Simulation summary

- bare Ru(10-10), MoO2Cl2 adsorbed on a full inhibitor layer of aniline (bound by aniline → C6H6N* + ½ H2; 3.3 per nm²), less one molecule per cell,, 0.92 nm² cell: r²SCAN+rVV10 (remark: r2SCAN+rVV10's magnetism here may be an artefact) nearest-neighbour distance from the molecule's Mo to surface Ru 2.59 Å, nearest-neighbour distance from the molecule's O to surface Ru 2.01 Å, z-position of the precursor Mo relative to the top heavy atom of the undisturbed layer 0.2 Å, total Bader charge of the adsorbed molecule -0.97 e
- amorphous MoO3 with 4.1 OH per nm² (a model of molybdenum's native oxide), reaction [C5H5N]* + Ru(tmm)(CO)3 → [C5H5N]Ru(tmm)(CO)2* + CO (Ru(tmm)(CO)3 = tricarbonyl(trimethylenemethane)ruthenium) at a full inhibitor layer of pyridine (bound by pyridine → C5H4N* + H*; 2.0 per nm²), less one molecule per cell,, 1.46 nm² cell, gas at 10 Pa: transition-state theory on r²SCAN+rVV10 (remark: not checked against measurements; a structure isn't fully relaxed; from a constrained structure, not a true saddle; one patch of a glass that a learned potential made; with estimated vibrations) log10(A / s⁻¹) for the reaction from the adsorbed state at 250 °C 13.2, log10[k(250 °C)/s⁻¹] for the adsorbed precursor state reacting -10.9
- bare W(110), reaction [C6H5N]H* + MoO2(acac)2 → [C6H5N]MoO2(acac)* + Hacac (MoO2(acac)2 = bis(acetylacetonato)dioxomolybdenum) at a full inhibitor layer of aniline (bound by aniline → C6H6N* + ½ H2; 2.7 per nm²), 1.48 nm² cell: r²SCAN+rVV10 (remark: not checked against measurements; from a constrained structure, not a true saddle) ΔE‡ relative to the separated reactants -1.40 eV, barrier height measured from the adsorbed state 1.71 eV
- bare Co(0001) slab, reaction C6H17N2Si* → CH2* + C5H15N2Si* at a full inhibitor layer of bis(dimethylamino)dimethylsilane (bound by SiMe2(NMe2)2 → SiC6H17N2* + ½ H2; 0.7 per nm²), lateral cell area: 1.47 nm²: transition-state theory on r²SCAN+rVV10 (remark: this method missed its lab check on layers' densities and losses; with estimated vibrations) forward activation energy from the Arrhenius equation at 250 °C 0.24 eV, log₁₀(Af/s⁻¹) at 250 °C 12.9, log10 of the first-order rate constant of the forward reaction in s⁻¹ at 250 °C 10.6, log10 of forward reaction events per site per second at 250 °C, disregarding the reverse reaction 10.6